compound, space group, system, functional, computed electronic band gap [eV]
Ca3PtPd8, R-3m, -, r²SCAN, 0.00
Ti2Ru2CoCuAl2, P-4m2, "P-4m2 configuration, 33% heteroatomic pairs", HSE06, 0.00
HfZrSnO6, I4mm, -, sX-LDA, 2.71
PbGeTe6, P4/mmm, -, r²SCAN, 0.00